Within r2SCAN+rVV10 on rescaled rev-vdW-DF2 geometries, Sn in place of one Ti atom 0.8 Å below the Si/Ti-terminated TiSi(210) surface (axes b < c < a, Sn relaxes off the site) (remark: the same calculation in rev-vdW-DF2 missed its lab check on pure metals) is found to have an impurity formation energy E_form for Sn in place of Ti, relative to the elemental solids α-Sn and Ti of 2.52 eV and a ΔE_seg (this site minus the equivalent site at 5.1 Å depth) of -2.38 eV.